Calculated properties

| formula | system | method | remark | result |
|---|---|---|---|---|
| a-HfO2 (6.7 OH/nm²) | HfCl4 adsorbed on a full inhibitor layer of benzotriazole (bound by benzotriazole + OH* → C6H4N3* + H2O; 4.2 per nm²), less one molecule per cell,, 1.19 nm² cell | transition-state theory on optB88-vdW//r²SCAN+rVV10 | not checked against measurements; it binds more strongly between the inhibitors; one patch of a glass that a learned potential made; rates may be too high at low temperature; with estimated vibrations | k_B T² d ln k_des/dT for molecular desorption at 250 °C 1.14 eV; log10 of the molecular desorption rate constant in s⁻¹ at 150 °C 5.3; log10 of the molecular desorption rate constant in s⁻¹ at 250 °C 7.9; log10 of the molecular desorption rate constant in s⁻¹ at 350 °C 9.6 |
| TiN (100), bare | MoCl5 adsorbed on a full inhibitor layer of p-toluidine (bound by toluidine → C7H8N* + ½ H2; 5.6 per nm²), less one molecule per cell,, 1.78 nm² cell | transition-state theory on r²SCAN+rVV10 | not checked against measurements; each molecule is taken to wait as the bound ion; the adsorbed precursor is ionized, so this holds only at about one per cell; with estimated vibrations | k_B T² d ln k_des/dT for molecular desorption at 400 °C 1.33 eV; log10(A_des / s⁻¹) for molecular desorption at 400 °C 16.8; log10 of the molecular desorption rate constant in s⁻¹ at 250 °C 4.0; log10 of the molecular desorption rate constant in s⁻¹ at 400 °C 6.9; log10 of the molecular desorption rate constant in s⁻¹ at 550 °C 8.7 |
| a-SiO2 (4.1 OH/nm²) | bis(ethylcyclopentadienyl)ruthenium adsorbed on a full inhibitor layer of benzoic acid (bound by PhCOOH + OH* → C7H5O2* + H2O; 3.4 per nm²), less one molecule per cell,, 1.45 nm² cell | transition-state theory on optB88-vdW//r²SCAN+rVV10 | not checked against measurements; one patch of a glass that a learned potential made; the slab has a lower form; with estimated vibrations | k_B T² d ln k_des/dT for molecular desorption at 250 °C 1.49 eV; log10 of the molecular desorption rate constant in s⁻¹ at 150 °C 0.5; log10 of the molecular desorption rate constant in s⁻¹ at 250 °C 3.9; log10 of the molecular desorption rate constant in s⁻¹ at 350 °C 6.2 |
| W(110) (clean surface) | H2O adsorbed on a full inhibitor layer of N,N-dimethylaniline (bound by PhNMe2 → C8H10N* + ½ H2; 2.0 per nm²), 1.48 nm² cell | transition-state theory on r²SCAN+rVV10 | this method missed its lab check on layers' densities and losses | k_B T² d ln k_des/dT for molecular desorption at 250 °C 0.15 eV; log10(A_des / s⁻¹) for molecular desorption at 250 °C 13.8; log10 of the molecular desorption rate constant in s⁻¹ at 150 °C 11.9; log10 of the molecular desorption rate constant in s⁻¹ at 250 °C 12.3; log10 of the molecular desorption rate constant in s⁻¹ at 350 °C 12.5; log10 of the molecular desorption rate constant in s⁻¹ at 450 °C 12.6 |